* monoclinic ZrO2 (P21/c), Pt on Zr's site, charge +2, spin 1, about C1 symmetry, nucleus: Zr with 7 O at 2.06 to 2.26 Å, 4.33 Å from the atom with the most spin: r²SCAN on HSE06 geometries (remark: not checked against measurements; a lower, rearranged state exists) quadrupole coupling eQVzz/h of ⁹¹Zr -27.9 MHz
* ordered Hf0.5Zr0.5O2 (Pc), La–H complex (La_Hf–H_i), polar orthorhombic phase, Hf and Zr in alternate (001) planes, charge -1, spin 1/2, about C1 symmetry, nucleus: Zr with 7 O at 2.03 to 2.30 Å, 3.53 Å from the atom with the most spin: r²SCAN on HSE06 geometries (remark: not checked against measurements; this charge is never the stable one; the sign means little, as η is near 1) quadrupole coupling eQVzz/h of ⁹¹Zr 21.6 MHz